Simulation summary

| Formula | System | Method | Remark | Result |
|---|---|---|---|---|
| Cu at the coincidence interface of Mo(110) with N-terminated wurtzite AlN(000-1) | one solute atom per 0.84 nm², matched at 6:5 surface cells, rotated by 19.5°, AlN strained by 1.4% and -0.6% | r2SCAN | not checked against measurements; an idealized interface, with no sites tried inside the AlN | ΔE_seg^s, bulk Mo substitutional site → Mo fracture surface (negative if segregation is favored) -0.88 eV |
| Sc at a Σ = 19 (116)[1-10] symmetric tilt GB in body-centred cubic Mo | solute coverage of one atom per 0.61 nm² | r2SCAN | not checked against measurements | surface binding energy of the solute relative to a substitutional site in bulk Mo, negative for binding, at the most stable site on either fracture surface -1.76 eV |
| gallium at the coincidence-lattice interface of molybdenum (110) with the titanium-terminated (111) face of TiN | 1 solute per 0.98 nm², 14:13 surface unit cell match, twist angle 0.8°, TiN strain 0.2% and -2.7% | r2SCAN | not checked against measurements; an idealized interface, with no sites tried inside the TiN | ΔE_seg^s, bulk Mo substitutional site → Mo fracture surface (negative if segregation is favored) -1.23 eV |